Crystal, Symmetry, System, Theory, Remark, Result
theta-Al2O3, C2/m, "F on O's site, charge 0, spin 1/2, on the O site with 3 Al at a mean 1.79 Å, about Cs symmetry, nucleus: Al with 6 O at 1.87 to 2.00 Å, 3.35 Å from the atom with the most spin, mean of 2 alike", PBEsol on HSE06 geometries, this charge is never the stable one, aluminum-27 nuclear quadrupole coupling eQV_zz/h -2.72 MHz; site spin magnetisation (Voronoi-cell integration) 0.005 electrons
aluminum nitride, -, "As at the N position (As_{N}), charge +2, spin 1, about Cs symmetry, nucleus: Al with 3 N at 1.83 to 1.85 Å and 1 As at 2.37 Å, 2.37 Å from the atom with the most spin, mean of 2 alike", hybrid DFT (HSE06), -, aluminum-27 nuclear quadrupole coupling eQV_zz/h 17.6 MHz; EFG asymmetry parameter η 0.22; site spin magnetisation (Voronoi-cell integration) 0.075 electrons; s-projected spin magnetization within the atom's PAW sphere -0.001 electrons; integrated p spin density inside the atomic PAW sphere 0.018 electrons; d-projected spin magnetization within the atom's PAW sphere 0.014 electrons